Simulation summary

We ran DFT-HSE06 on In2Ga2STe5 (Cm) (+3% biaxial strain in the (100) plane) and found that its lattice parameter a is 14.06 Å, its b-axis length is 4.327 Å, its unit cell dimension c is 12.63 Å, its theoretical density is 4.963 g/cm³, its mean nearest-neighbour (NN) spacing is 2.609 Å and its shortest S–X distance (X in the first shell) is 2.521 Å. We ran PET-OMat-S (machine-learned potential) on orthorhombic Si4Ti2VZr (Pmmm) and found that its atomic volume is 15.2 A^3/atom. When orthorhombic LuSi2Zr (Amm2) is calculated with r2SCAN+D3(BJ), the atomic volume is 18.3 A^3/atom. When monoclinic AsBe2P3Si2 (Pm) (P1 ordered phase, 50% dissimilar pairs) is calculated with optB86b-vdW (remark: doubtful: the gap is so narrow that the bands may be crossed or inverted), the calculated band gap is 0.06 eV.